{"compound": "In3SbSe2", "space_group": "Immm", "system": "at 0.5 GPa", "method": "DFT-r2SCAN", "calculated bandgap energy [eV]": 0.00}
{"compound": "VAu3Te4", "space_group": "P-43m, cubic", "system": "at the lattice parameters of Ag3VTe4", "method": "DFT-HSE06", "calculated bandgap energy [eV]": 1.05}
{"compound": "Pt2Hf", "space_group": "I4/mmm, tetragonal", "method": "DFT-HSE06", "calculated bandgap energy [eV]": 0.00}
{"compound": "NbLaCa2O6", "space_group": "R3, rhombohedral", "system": "(0001)-plane biaxial strain: +1%", "method": "DFT-HSE06", "calculated bandgap energy [eV]": 5.31}
{"compound": "Ca2BaBr6", "space_group": "P-31m, trigonal", "system": "-1.2% uniaxial deformation along [0001]", "method": "TPSS", "calculated bandgap energy [eV]": 5.08}
{"compound": "AuPt2Sc3", "space_group": "P4/mmm, tetragonal", "method": "optB88-vdW", "calculated bandgap energy [eV]": 0.00}
{"compound": "NaK3N4Br2", "space_group": "Cm, monoclinic", "method": "DFT-r2SCAN", "calculated bandgap energy [eV]": 0.00}
{"compound": "Al2BP3", "space_group": "P3m1, trigonal", "system": "(0001)-plane biaxial strain: -0.5%", "method": "DD-PBE0", "calculated bandgap energy [eV]": 1.60}
{"compound": "MgCd2PClI2", "space_group": "Pm", "system": "on the lattice of MgCd2AsClI2", "method": "DFT-PBEsol", "calculated bandgap energy [eV]": 1.53}
{"compound": "RhMo4", "space_group": "R-3m, rhombohedral", "measured": "Mo0.8Rh0.2 (alloy): band gap = 0 eV (a metal, no gap)", "method": "HSE12s", "calculated bandgap energy [eV]": 0.00}
{"compound": "ZrP2", "space_group": "P6/mmm, hexagonal", "method": "HISS", "calculated bandgap energy [eV]": 0.00}
{"compound": "V6Al2C", "space_group": "Immm", "method": "DFT-HSE06", "calculated bandgap energy [eV]": 0.00}
{"compound": "V2W2O11", "space_group": "R-3m", "system": "on the lattice of Ta2W2O11", "method": "HSE06+D3", "calculated bandgap energy [eV]": 1.70}
{"compound": "Ag2La2O5", "space_group": "C2/m, monoclinic", "system": "(100)-plane biaxial strain: -3%", "method": "r²SCAN+D4", "calculated bandgap energy [eV]": 0.00}
{"compound": "CuAgCdGeS2Te2", "space_group": "C2", "system": "on the lattice of CuAgCdSiS2Te2", "method": "DFT-HSE06", "calculated bandgap energy [eV]": 0.79}
{"compound": "Sn2TiZrC4", "space_group": "P3m1, trigonal", "method": "DFT-HSE06", "calculated bandgap energy [eV]": 1.80}
{"compound": "AlSr2O3H", "space_group": "I4mm, tetragonal", "system": "(110)-plane biaxial strain: +1.5%", "method": "r²SCAN+rVV10", "calculated bandgap energy [eV]": 4.19}
{"compound": "Hf3SSe4Te", "space_group": "P3m1, trigonal", "system": "+0.5% uniaxial deformation along [11-20]", "method": "HSE06+D3(BJ)", "calculated bandgap energy [eV]": 0.00}
{"compound": "YCsSe2", "space_group": "R3m, rhombohedral", "method": "DFT-r2SCAN", "calculated bandgap energy [eV]": 2.37}
{"compound": "Al3GaCu2", "space_group": "P-4m2, tetragonal", "method": "DFT-PBEsol", "calculated bandgap energy [eV]": 0.00}
{"compound": "HgMg3S4", "space_group": "P-43m, cubic", "system": "-0.75% uniaxial deformation along [001]", "method": "DFT (LDA)", "calculated bandgap energy [eV]": 1.96}
{"compound": "Al3CoNb3Ge2", "space_group": "P-62m, hexagonal", "method": "HSE12", "calculated bandgap energy [eV]": 0.00}
{"compound": "Rb2LiAgThO4", "space_group": "Cm", "method": "r²SCAN+D3(BJ)", "calculated bandgap energy [eV]": 2.91}
{"compound": "InAg2", "space_group": "Pmmn, orthorhombic", "method": "DFT-HSE06", "calculated bandgap energy [eV]": 0.00}